DFT results

PBEsol run on diffusion of the interstitial H along the (211) twin boundary in C11b MoSi2 (remark: not checked against measurements) finished: point-defect segregation energy from bulk MoSi2 (negative if exothermic) = -0.73 eV
RPBE run on diffusion of the interstitial H along the coincidence interface of tetragonal MoSi2(110) with β-Si3N4(0001), commensurate 3:1 interface supercell, rotated 29.9°, Si3N4 strained 3.1%/2.8% (remark: the same calculation in r2SCAN missed its lab check; an idealized interface; some host atoms leave their sites in the lowest form) finished: point-defect segregation energy from bulk MoSi2 (negative if exothermic) = -1.81 eV
PBEsol run on diffusion of the pair of substitutional S and a vacancy on Si sites along the coincidence interface of tetragonal MoSi2(110) with Si-terminated 3C-SiC(111), commensurate 4:9 interface supercell, rotated 0.1°, SiC strained -2%/-2.3% (remark: the same calculation in r2SCAN missed its lab check; an idealized interface) finished: point-defect segregation energy from bulk MoSi2 (negative if exothermic) = -1.63 eV